DFT results

formula, symmetry, system, experimental value, functional, result
ferroelectric LiNbO3, R3c, "(11-20) surface, 5.2 Å film", "bulk LiNbO3 (trigonal, R3c): band gap = 4.0 eV", DFT (PBEsol), computed band gap 3.3 eV
monoclinic TiTaSi₄(110) surface, C2/m, t_film = 6.8 Å, -, PET-MAD-S 1.6 (machine-learned potential), surface energy 2.2 J/m2